{"formula": "In3AsS3", "sg": "R3m", "case": "(11-20) surface", "xc": "r²SCAN+rVV10", "surface energy γ [J m⁻²]": 0.30}
{"formula": "Pb9TiO11", "sg": "P4", "xc": "r²SCAN+rVV10", "G [GPa]": 20, "elastic modulus (E) [GPa]": 49}
{"formula": "MnSrF4", "sg": "I4_1/a", "xc": "r²SCAN+U", "mass per unit volume [g/cm3]": 4.12, "formation energy ΔEcp relative to the most competing phases [meV atom⁻¹]": 30}
{"formula": "pyrite-type ruthenium diselenide", "xc": "HSE06", "calculated band gap [eV]": 1.26, "expt.": "band gap = 0.9 eV"}
{"formula": "BiSc2Se", "sg": "I4_1/amd", "xc": "r²SCAN", "median-to-maximum ratio of the plasma frequencies along the three principal axes": 1, "solar absorption efficiency of a flat surface [%]": 58, "luminous transmittance in daylight (10 nm film) [%]": 37, "quasi-static Q_LSPR (−ε1/ε2) at 633 nm": 0.00, "reflectance at 633 nm [%]": 36, "polarised reflectance contrast ΔR at 633 nm [points]": 1}
{"formula": "AlCuTeSe", "sg": "Cc", "xc": "r²SCAN+rVV10", "r2SCAN full-QHA average linear CTE at 300 K [ppm/K]": 8.7, "degree of cancellation of the positive thermal expansivity contribution by negative-γ phonon modes at T = 300 K (r2SCAN meta-GGA) [%]": 10}
{"formula": "Cu2CaSiSe4 (0 0 1) surface", "sg": "I-42m", "xc": "r²SCAN", "ionization potential (IP) [eV]": 5.32}
{"formula": "SnTa3C", "sg": "Cmcm", "xc": "r²SCAN", "heat of formation [eV atom⁻¹]": -0.31}
{"formula": "Y6CoBi2", "sg": "P-62m", "xc": "revTPSS", "mass per unit volume [g/cm3]": 6.85, "total DOS at the Fermi energy [per eV per atom]": 1.46}
{"formula": "BiFeB2O6", "sg": "R-3", "xc": "r²SCAN+U", "calculated band gap [eV]": 2.28}
{"formula": "BiZn2VO6", "sg": "P-1", "xc": "r²SCAN", "mean atomic volume [Å^3/atom]": 13.0}
{"formula": "Ni2IO6", "sg": "Pnnm", "xc": "r²SCAN+U", "fraction of the positive contribution to thermal expansion canceled by modes with negative Grüneisen parameters at 300 K (r2SCAN+U) [%]": 0.00, "fully quasiharmonic direction-averaged coefficient of linear thermal expansion at 300 K (r²SCAN+U) [ppm/K]": 10.2, "Young's modulus × (r2SCAN+U average linear CTE at 300 K)² [J/(m³ K²)]": 16.0}